First-principles data

cubic HfPdAgAl(110) slab (F-43m, #216), thickness t = 6.8 Å
functional: HSE06 hybrid DFT
workfunction: 4.26 eV

SrRh2Bi2 (P21/m), (010) surface, 7.1 Å film
functional: DFT (PBEsol)
surface energy per unit area: 0.80 J/m^2

triclinic ScNi2Zn10 (P-1, #2), V_Zn^{0} (site 5 of 6), 26-atom host supercell, chemical potentials taken from the elemental phases
functional: AM05
remark: doubtful: it includes the strain energy of another functional's geometry
formation energy: 1.35 eV

orthorhombic Pd5Ag2Au2Sn3 (Imm2, #44)
functional: r2SCAN meta-GGA
electronic DOS in a window of about ±0.4 eV centered on the Fermi energy: 0.361 states/eV per atom